{"compound": "hafnium zirconate", "space_group": "Pc, no. 7", "system": "substitutional Au impurity at the Hf site, net spin 0 μB at charge -1 and 1 μB at charge -2", "method": "HISS", "remark": "the host also self-traps holes; such values missed their lab check", "vertical emission energy for radiative hole capture at charge state -2 [eV]": 2.07, "vertical optical ionization energy, hole to the valence band, initial charge state -1 [eV]": 5.02}
{"compound": "monoclinic zirconium oxide", "space_group": "P21/c, no. 14", "system": "substitutional As impurity at the O site, on the O site with 3 Zr neighbours at a mean 2.09 Å, net spin 0 μB at charge +1 and 1 μB at charge 0, in a metastable form at charge +1", "method": "DD-r2SCAN", "remark": "it has rearranged away from the named sites; a lower electronic state was found; one charge is never the lowest (negative U); such values missed their lab check", "vertical luminescence energy for conduction-band electron capture, initial defect charge +1 [eV]": 0.42, "vertical excitation energy from the defect level to the CBM, initial charge state 0 [eV]": 3.85}
{"compound": "quartz (silicon dioxide)", "space_group": "P3221, no. 154", "system": "vacancy–Zr defect pair (V_O–Zr_Si), net spin 1 μB at charge +1 and 0 μB at charge 0", "method": "r²SCAN", "remark": "one charge is never the lowest (negative U); such energies were too low in their lab check", "vertical luminescence energy for conduction-band electron capture, initial defect charge +1 [eV]": 3.13, "vertical excitation energy from the defect level to the CBM, initial charge state 0 [eV]": 5.99, "vertical emission energy for radiative hole capture at charge state 0 [eV]": 0.62, "vertical optical ionization energy, hole to the valence band, initial charge state +1 [eV]": 3.48}
{"compound": "monoclinic hafnium dioxide", "space_group": "P21/c, no. 14", "system": "H–Ta defect pair (H_i–Ta_Hf), net spin 1 μB at charge +1 and 0 μB at charge 0, in a metastable form at charge +1", "method": "HSE", "remark": "one charge is never the lowest (negative U); a lower electronic state was found; the host also self-traps holes; such energies were too low in their lab check", "vertical emission energy for radiative hole capture at charge state 0 [eV]": 0.75}